Calculated properties

[r2SCAN+D3(BJ)] InGa7Te3Se5 (P3m1), -1.5% biaxial strain in the (0001) plane: volume = 26.6 Å³ per atom
[PET-MAD-S 1.6 (machine-learned potential)] Mg4LaAl3 (P4/mmm), -2% biaxial strain in the (100) plane: energy relative to the unstrained cell = 5.255 meV/atom, mean in-plane stress, positive in tension = -1.879 GPa